Simulation summary

compound	symmetry	case	theory	remark	result
BaGa4	I4/mmm	La substituting for Ba, 1 in 5	PET-MAD-S 1.6 (machine-learned potential)	-	substitution energy -0.31 eV
InGaSe2	P-6m2	neutral In on the Se site (InSe) (site 1 of 4), 48 atoms/cell	r2SCAN+D3(BJ)	-	calculated HOMO-LUMO gap 0.000 eV
Cs2GeP2	Ibam	Al substituting for Ge, 1 in 6	r²SCAN	-	unit-cell parameter a 7.558 Å; b 14.36 Å; c-axis lattice parameter 6.391 Å; average distance from the dopant site to its 4 nearest neighbors 2.405 Å; change in average atomic volume 0.035 %
YB4	P4/mbm	Bi substituting for Y, 1 in 8	r²SCAN	doubtful: it includes the strain energy of another functional's geometry	substitution energy 5.85 eV
HfCuSi2	-	(100)-oriented slab, ≈7-Å-thick layer	PBEsol	-	N(E) within ~0.2 eV of EF 0.576 states/eV per atom
Ba2Sr2Se3Te	I4/mmm	-	HSE06	-	mass density 4.732 g/cm^3; avg. NN distance rNN 3.228 Å; unit-cell parameter a 6.615 Å; c-axis lattice parameter 13.06 Å; avg. distance from Ba to its 6 NNs 3.293 Å; avg. distance from Sr to its 6 NNs 3.295 Å
Mg2TiSiN4	Pmn2_1	-	r²SCAN	-	directional harmonic mean hole mass ⟨1/mh*⟩⁻¹ 1.357 m_0
Ba2CaPd3O6	Fmmm	substitutional Sb on the Pd site (SbPd) (site 2 of 2), 1-in-6 replacement	AM05	-	total magnetic moment per cell 1 μB; maximum spin magnetic moment on a single atom 0.592 μB
In3BiSb2S6	Cm	-	evGW0@r2SCAN	-	calculated energy band gap 0.85 eV
Hf8AgAu7In8	P-4m2	pair in the far arrangement	r²SCAN	-	calculated largest gap near EF 0.396 eV; calculated HOMO-LUMO gap 0.396 eV
InAl2Sb3	C2	(100) facet, 6.7 Å slab	MS-PBEl	-	ionization potential 4.86 eV
RbLi2F3	I4/mmm	neutral F vacancy defect (VF) (4-fold site), 30 atoms/cell	mBEEF	-	total magnetic moment per cell 1 μB; maximum spin magnetic moment on a single atom 0.015 μB
CrPd4	I4/m	-	LDA	not the ground state	N(E) within ~0.4 eV of EF 1.300 states/eV per atom; spin polarization near EF 28.89 %; maximum spin magnetic moment on a single atom 2.288 μB
orthorhombic LaLuO3	-	-	r²SCAN	-	median energy of optical excitations 9.014 eV
BaPt4Ge12	Im-3	substitutional Cu on the Pt site (CuPt), 1-in-8 replacement	HSE12	-	N(E) within ~0.4 eV of EF 0.378 states/eV per atom
ZrNi3Ge2	P6_3/mmc	(10-10) facet, 10.3 Å slab	r2SCAN+rVV10	-	work function Φ 4.74 eV
LaGa	C2/c	-	PBEsol	-	N(E) within ~0.4 eV of EF 1.071 states/eV per atom
ScSe5	Cmcm	isolated sheet, 2L	LDA	doubtful	N(E) within ~0.2 eV of EF 0.350 states/eV per atom
Ba2LaRh	P4/nmm	(100) facet, 10.2 Å slab	vdW-DF-cx	doubtful: it includes the strain energy of another functional's geometry	γ_surf 0.84 J/m²
Ba2Pd4GaSb3	P-4m2	-	HSE06	-	N(E) within ~0.4 eV of EF 0.445 states/eV per atom
Ti2Pd3Te8Se2	P3m1	neutral Ti on the Pd site (TiPd) (site 3 of 3), vs. pure elements, 45 atoms/cell	rVV10	-	defect formation enthalpy ΔHf -0.93 eV
CaOF	C2/m	-	r2SCAN0	-	calculated largest gap near EF 6.947 eV; calculated HOMO-LUMO gap 6.947 eV
AlB2-type YB2	-	substitutional Re on the Y site (ReY), 1-in-18 replacement	PBEsol	-	N(E) within ~0.4 eV of EF 0.304 states/eV per atom
LaNiCuAl2	P4/nmm	(100) surface, 4.2 Å film	r²SCAN	-	γ_surf 1.28 J/m²